Computed values

Calculations on the initial complex of CuCl with Si$_2$H$_6$ on the gas-phase ligand-exchange pathway to CuH + SiH$_3$SiH$_2$Cl (spin-zero state) with PW6B95-D3(BJ)//ωB97X-D3(BJ) (remark: not checked against measurements) yield a H(298 K) − ΣH(free reactants, 298 K) of -106.4 kJ mol⁻¹.
With HSE06, we obtain for Mo at an interstitial site (Mo$_{i}$) in monoclinic hafnium dioxide (charge -3, spin 1/2, about C1 symmetry, nucleus: Mo with 4 O at 2.10 to 2.23 Å and 6 Hf at 2.55 to 2.75 Å, part of the defect and with the most spin) (remark: transition-metal guests' couplings missed their lab check; this charge is never the stable one; the orbital term is left out, and may be large) a ⁹⁵Mo principal hyperfine coupling constant of smallest magnitude of -144 MHz, a ⁹⁵Mo HFC tensor principal component (intermediate in magnitude) of -159 MHz, a largest-magnitude principal value of the ⁹⁵Mo hyperfine tensor of -207 MHz and a ⁹⁵Mo Fermi-contact coupling A$_{FC}$ (core-polarization part) of 5.29 MHz.
With ωB97M-V/C-PCM//B3LYP-D4, we obtain for the aqueous cleavage of the Ge-Ge bond of GeH2(OH)-GeH3 (a cluster model of germanium) by F⁻ (3 further explicit waters, etchant at 1 mol/L, associative path) (remark: this method missed its lab check; the change with temperature is unreliable; ωB97M-V's barriers for Ge and SiGe are far above those from measured etch rates) a log10(k$_{Eyring}$/s⁻¹) per bond at 80 °C with 1 mol/L etchant of -4.4.
Calculations on one Sb atom on free-standing monolayer 1H-NbS2 with two S vacancies, one in each face and as close as they can be with rev-vdW-DF2 (remark: not checked against measurements) yield an energy barrier for passing through the monolayer from the landing site of 1.25 eV.